Simulation summary

Within r²SCAN+rVV10, Au on Ga's site in zinc-blende GaSb (F-43m) (remark: this charge state isn't settled) is found to have a Bader charge of the Au atom (defect charge 0) of -0.63 e.